Computed values

At the PBEsol on r2SCAN geometries level, dissolved Cu in NbSi2 (P6222) (rich limits set by the pure elements or spontaneous vacancies, ignoring other compounds) (remark: the same calculation in r2SCAN missed its lab check) shows an equilibrium activation energy Q for diffusion via Si vacancies in the Nb-rich limit, measured from its lowest-energy site of 2.70 eV and an equilibrium Ea for Si-vacancy-assisted diffusion from the ground-state site, Si-rich of 3.69 eV.